Computed values

PtAl2 (Fm-3m), B interstitial (B_{i}), most stable site, B replaces Pt and kicks it off its lattice site, B bonded to 8 Al, displaced Pt off-lattice
functional: r²SCAN
ħω_min of the three B normal modes (frozen host): 45 meV
ħω_2 of B in the frozen host (ω_1 ≤ ω_2 ≤ ω_3): 46 meV
ħω_max of the three B modes (fixed host): 46 meV

VC (Fm-3m), B trapped at a vacancy of V, B next to 4 C, host C displaced off the lattice sites
functional: r²SCAN
remark: run without spin, though r2SCAN would give the crystal moments
ħω_min of the three B normal modes (frozen host): 63 meV
ħω_2 of B in the frozen host (ω_1 ≤ ω_2 ≤ ω_3): 77 meV
ħω_max of the three B modes (fixed host): 92 meV

Nb (Im-3m), B trapped at a vacancy, B adjacent to 11 Nb
functional: r²SCAN
ħω_min of the three B normal modes (frozen host): 17 meV
ħω_2 of B in the frozen host (ω_1 ≤ ω_2 ≤ ω_3): 17 meV
ħω_max of the three B modes (fixed host): 27 meV